DFT results

With r²SCAN, we obtain for MoNbW2 (No. 216) a mean atoms-in-molecules (AIM) charge on Nb of 0.78 e, a mean atoms-in-molecules (AIM) charge on W of -0.35 e and a mean atoms-in-molecules (AIM) charge on Mo of -0.09 e.
Calculations on GeW3 (No. 223) with r²SCAN yield a mean atoms-in-molecules (AIM) charge on W of 0.16 e and a mean atoms-in-molecules (AIM) charge on Ge of -0.49 e.
With r²SCAN+U, we obtain for CaFe2CmO6 (No. 2) a mean atoms-in-molecules (AIM) charge on Ca of 1.61 e, a mean atoms-in-molecules (AIM) charge on Fe of 1.93 e, a mean net atomic charge of curium from Bader analysis of 2.14 e and a mean atoms-in-molecules (AIM) charge on O of -1.27 e.
Calculations on Cs2CoFeSe4 (Fddd) with r²SCAN+rVV10 yield a mean atoms-in-molecules (AIM) charge on Cs of 0.81 e, a mean atoms-in-molecules (AIM) charge on Co of 0.73 e, a mean atoms-in-molecules (AIM) charge on Fe of 0.97 e and a mean atoms-in-molecules (AIM) charge on Se of -0.83 e.
Calculations on PtRh9V2 (No. 123) with r²SCAN yield a mean atoms-in-molecules (AIM) charge on V of 1.30 e, a mean atoms-in-molecules (AIM) charge on Rh of -0.25 e and a mean atoms-in-molecules (AIM) charge on Pt of -0.35 e.
With r²SCAN, we obtain for Pd6Au5Al (Cmmm) a mean atoms-in-molecules (AIM) charge on Pd of -0.18 e, a mean atoms-in-molecules (AIM) charge on Au of -0.15 e and a mean atoms-in-molecules (AIM) charge on Al of 1.83 e.
With r²SCAN, we obtain for Ru3Ta5 (No. 65) a mean atoms-in-molecules (AIM) charge on Ta of 0.77 e and a mean atoms-in-molecules (AIM) charge on Ru of -1.28 e.
With r²SCAN, we obtain for Ca5Pt3 (No. 193) a mean atoms-in-molecules (AIM) charge on Ca of 1.30 e and a mean atoms-in-molecules (AIM) charge on Pt of -2.16 e.
Calculations on YZn8 (No. 139) with r²SCAN yield a mean atoms-in-molecules (AIM) charge on Y of 1.48 e and a mean atoms-in-molecules (AIM) charge on Zn of -0.18 e.
With r²SCAN, we obtain for Sr2InSbO6 (P21/c) a mean atoms-in-molecules (AIM) charge on Sr of 1.63 e, a mean atoms-in-molecules (AIM) charge on In of 2.01 e, a mean atoms-in-molecules (AIM) charge on Sb of 3.06 e and a mean atoms-in-molecules (AIM) charge on O of -1.39 e.
With r²SCAN, we obtain for Cu5NiPt6 (No. 10) a mean atoms-in-molecules (AIM) charge on Ni of 0.50 e, a mean atoms-in-molecules (AIM) charge on Pt of -0.42 e and a mean atoms-in-molecules (AIM) charge on Cu of 0.40 e.
With r²SCAN, we obtain for Ni5Te (No. 12) a mean atoms-in-molecules (AIM) charge on Ni of -0.02 e and a mean atoms-in-molecules (AIM) charge on Te of 0.08 e.
With r²SCAN, we obtain for cubic PbZrO3 (Pm-3m) a mean atoms-in-molecules (AIM) charge on Pb of 1.40 e, a mean atoms-in-molecules (AIM) charge on Zr of 2.68 e and a mean atoms-in-molecules (AIM) charge on O of -1.36 e.
Calculations on As3CuOSm2 (No. 62) with r²SCAN yield a mean atoms-in-molecules (AIM) charge on Sm of 1.84 e, a mean atoms-in-molecules (AIM) charge on Cu of 0.10 e, a mean atoms-in-molecules (AIM) charge on As of -0.79 e and a mean atoms-in-molecules (AIM) charge on O of -1.40 e.
With r²SCAN, we obtain for CeAgPa2O8 (F222) a mean atoms-in-molecules (AIM) charge on Ag of 1.06 e, a mean atoms-in-molecules (AIM) charge on Ce of 2.42 e, a mean atoms-in-molecules (AIM) charge on Pa of 2.99 e and a mean atoms-in-molecules (AIM) charge on O of -1.18 e.
Calculations on Cl5LiNaY (No. 15) with r²SCAN+rVV10 yield a mean atoms-in-molecules (AIM) charge on Na of 0.91 e, a mean atoms-in-molecules (AIM) charge on Li of 0.90 e, a mean atoms-in-molecules (AIM) charge on Y of 2.20 e and a mean atoms-in-molecules (AIM) charge on Cl of -0.80 e.